{"compound": "3-atom Bi cluster on the Ag(111) surface", "system": "lowest form found, unreacted with the surface", "method": "r2SCAN+rVV10", "remark": "this method missed its lab check", "Eb = [n E_adatom/slab − E_cluster/slab − (n − 1) E_slab]/n [eV]": 0.43, "E_detach (one atom to an isolated adatom) [eV]": 0.86, "per-atom atomization energy of the supported cluster, to free atoms and the bare surface [eV]": 2.87}
{"compound": "a 4-atom Nb cluster on bare RuAl(110)", "system": "lowest form found, unreacted with the surface", "method": "RPBE", "remark": "the same calculation in r2SCAN+rVV10 missed its lab check", "Eb = [n E_adatom/slab − E_cluster/slab − (n − 1) E_slab]/n [eV]": 0.00, "E_detach (one atom to an isolated adatom) [eV]": 0.13, "E_form per atom (vs. bulk metal) [eV]": 0.51, "per-atom atomization energy of the supported cluster, to free atoms and the bare surface [eV]": 5.87, "energy cost of dividing into two surface-bound clusters with 2 and 2 atoms [eV]": 0.97}
{"compound": "a 4-atom Zn cluster on Si(111), with one CH3 on each top Si atom", "system": "lowest form found, unreacted with the surface", "method": "r2SCAN+rVV10", "remark": "this method missed its lab check", "Eb = [n E_adatom/slab − E_cluster/slab − (n − 1) E_slab]/n [eV]": 0.33, "E_form per atom (vs. bulk metal) [eV]": 1.24, "per-atom atomization energy of the supported cluster, to free atoms and the bare surface [eV]": 0.44, "energy cost of dividing into two surface-bound clusters with 2 and 2 atoms [eV]": 1.11}
{"compound": "adsorbed Ru4 cluster on an α-cristobalite SiO2(101) slab with areal densities of 2.4 nm⁻² for OSi(CH3)3 and 2.4 nm⁻² for OH", "system": "lowest form found, unreacted with the surface", "method": "HSE06+D3(BJ)//r2SCAN+rVV10", "remark": "the same calculation in r2SCAN+rVV10 missed its lab check; may include a change of the surface itself; an atom lies within the surface; rests on an intact structure that is metastable against reacting with the surface", "Eb = [n E_adatom/slab − E_cluster/slab − (n − 1) E_slab]/n [eV]": 1.81, "energy cost of dividing into two surface-bound clusters with 2 and 2 atoms [eV]": 3.64}
{"compound": "Pt_2/θ-TaN(0001):NH (1 ML, on the next N sites)", "system": "lowest form found, unreacted with the surface", "method": "DFT (PBEsol)", "remark": "the same calculation in r2SCAN+rVV10 missed its lab check; rests on an intact structure that is metastable against reacting with the surface; an idealized termination", "Eb = [n E_adatom/slab − E_cluster/slab − (n − 1) E_slab]/n [eV]": 0.97, "E_detach (one atom to an isolated adatom) [eV]": 1.93, "E_form per atom (vs. bulk metal) [eV]": 3.17}
{"compound": "cluster of 2 Nb atoms on a single layer of 1T-HfS2", "system": "lowest form found, unreacted with the surface", "method": "HSE06+D3(BJ)//r2SCAN+rVV10", "remark": "the same calculation in r2SCAN+rVV10 missed its lab check", "Eb = [n E_adatom/slab − E_cluster/slab − (n − 1) E_slab]/n [eV]": -0.04, "E_detach (one atom to an isolated adatom) [eV]": -0.09, "per-atom atomization energy of the supported cluster, to free atoms and the bare surface [eV]": 4.63}
{"compound": "cluster of 3 tungsten atoms on the otherwise adsorbate-free (110) face of rutile TiO2", "system": "lowest form found, unreacted with the surface", "method": "rev-vdW-DF2", "remark": "the same calculation in r2SCAN+rVV10 missed its lab check; rests on an intact structure that is metastable against reacting with the surface; depends on the slab's thickness", "Eb = [n E_adatom/slab − E_cluster/slab − (n − 1) E_slab]/n [eV]": 1.24, "E_detach (one atom to an isolated adatom) [eV]": 2.14, "E_form per atom (vs. bulk metal) [eV]": 2.99, "per-atom atomization energy of the supported cluster, to free atoms and the bare surface [eV]": 5.74}